Computed values

[r²SCAN+rVV10] SiH2Cl2 adsorbed at bare 4H-SiC (11-20), undissociated, 0.93 molecules/nm² (remark: at best metastable, as a reacted form is lower in r2SCAN+rVV10): shortest bond from adsorbate H to surface Si = 1.83 Å, largest change in Si-H bond length on adsorption = 0.041 Å, largest change in Si-Cl bond length on adsorption = -0.010 Å